crystal	symmetry	system	functional	remark	result	measured
V3Zn	Cmmm	-	GGA-PBEsol	-	resistivity ρ at 300 K 24.0 micro-ohm cm	-
In3Sc2YSe6	C2/m	-	LDA	doubtful: the gap is so narrow that the bands may be inverted	average electron effective mass 0.72 m_0	-
γ-H4NBr	P4/nmm	+1.5% uniaxial strain along [100], other dimensions held	rVV10	-	elastic strain energy 0.228 meV atom⁻¹; uniaxial stress σ (positive in tension) 0.429 GPa	-
AgYTe2	P-3m1	-	WC	-	harmonic average of the effective mass of holes over crystal directions 0.218 m_0	-
SC16 gallium monoarsenide	-	-	r²SCAN	-	a 6.961 Å; mass per unit volume 5.696 g/cm^3; average nearest-neighbor distance 2.413 Å; shortest Ga nearest-neighbour distance 2.413 Å; first-shell Ga bond distance (max.) 2.512 Å	GaAs (cubic, F-43m): density = 5.32 g/cm³ (298 K)
Rh2MgCaC2	Fmmm	same cell size and shape as CaMgRh2N2	HISS	-	average DOS within approximately ±0.4 eV of the Fermi level 0.248 states/eV per atom	-
BiBa2KO5	Immm	-	r²SCAN	-	formation energy -2.05 eV/atom	-
LuSeF	P-6m2	-	HSE	doubtful: it includes the strain energy of another functional's geometry	E − E(P4/nmm) 7.18 meV atom⁻¹	-